Compound	System	Functional	Remark	O 1s binding energy (referenced to the vacuum level of the adsorbate-free surface, calibrated to one measured line) [eV]	XPS chemical shift of O 1s from the substrate component [eV]	O 1s BE shift from the substrate line (initial-state part only) [eV]	Final-state component of the O 1s CLS (referenced to the substrate line) [eV]
monoclinic HfO$_2$($\bar{1}$11) hydroxylated to 2.3 bridged and 2.3 terminal OH groups/nm²	O atom (in C6H15O3Ti; bonded to H and Ti, and to Hf of the surface) of the adsorbed product of the step O-Ti(OiPr)3* + H2O → O-Ti(OH)(OiPr)2* + iPrOH (earlier: Ti(OiPr)4 binds at O-H and loses OiPr as iPrOH), coverage 0.76 × 10¹⁴ cm⁻²	r2SCAN ΔSCF on r2SCAN+rVV10 geometries	its lab check passed, but had no case like this; the product may have lower forms	537.23	2.03	0.98	1.05